Computed values

Within r2SCAN+rVV10, Ag3TeS3Cl (No. 160) is found to have a ΔE(VB1–VB2) of 0.43 eV.
Within r2SCAN+rVV10, Ca8As5Br (I-4) is found to have a ΔE(VB1–VB2) of 0.00 eV.
Within r2SCAN+rVV10, Hg3Se2Cl2 (I213) is found to have a ΔE(VB1–VB2) of 0.00 eV.
Na3Sm3HfS8 (R-3m) was studied in r2SCAN, where its ΔE(VB1–VB2) equals 0.00 eV.
Within r2SCAN+rVV10, Au3Rb3Sb2 (No. 166) is found to have a ΔE(VB1–VB2) of 0.14 eV.
Within r2SCAN+rVV10, TbPr2Rb3S6 (No. 12) is found to have a ΔE(VB1–VB2) of 0.00 eV.
Within r2SCAN+rVV10, β-ZnCl2 (No. 14) is found to have a ΔE(VB1–VB2) of 0.00 eV.
Nb7Mg5La3Ba9O36 (No. 25) was studied in r2SCAN, where its ΔE(VB1–VB2) equals 0.00 eV.